Calculated properties

| Crystal | System | Method | Remark | Result |
|---|---|---|---|---|
| Pca2_1 HfO$_2$ (101) slab in vacuum (8 cation layers) | polar axis [001], coverage of 1 H$_2$O per 36 Å² on each face, with 1 H⁺ per 36 Å² shifted from the positive face to the negative face | r2SCAN+rVV10 | not checked against measurements; sensitive to the arrangement of H | vacuum level offset ΔE$_{vac}$ (positive polar face minus negative polar face) -0.26 eV; change in ionization potential relative to the bare film (from the bulk VBM, averaged over both surfaces) -0.28 eV |
| Pca2_1 ZrO$_2$ (001) slab in vacuum (6 cation layers) | P ∥ c, OH⁻(ads) on the P+ face and H⁺(ads) on the P− face, 1 of each per 27 Å² cell | r2SCAN on r2SCAN+rVV10 geometries | not checked against measurements; sensitive to the arrangement of H | vacuum level offset ΔE$_{vac}$ (positive polar face minus negative polar face) -0.04 eV |
| a free-standing (001) film of 2 cation layers cut from polar orthorhombic (Pca21) Hf0.5Zr0.5O2 | polar axis c, Hf and Zr in alternate planes, with 2 H2O taken up on each face per 26 Å² cell | LDA on r2SCAN+rVV10 geometries | not checked against measurements; it may have no barrier to the lower form; sensitive to the arrangement of H; only metastable | vacuum level offset ΔE$_{vac}$ (positive polar face minus negative polar face) -0.26 eV |